Calculated properties

Formula & Symmetry & Method & Formation energy from the elements [eV atom⁻¹] \\
\hline
FeAl$_3$O$_6$ & P$\bar{6}$m2, No. 187 & r²SCAN+rVV10 & -2.79 \\
VCr3B8 & R-3m & DFT-r2SCAN & -0.42 \\
Zn$_4$MoO$_7$ & R3, No. 146 & DFT-r2SCAN & -1.64 \\
CrTiN$_2$ & R$\bar{3}$m, No. 166 & DFT-r2SCAN & -1.37 \\